Computed values

* Au3SnSb2 (I4/mmm): vdW-DF2 theoretical bandgap 0.00 eV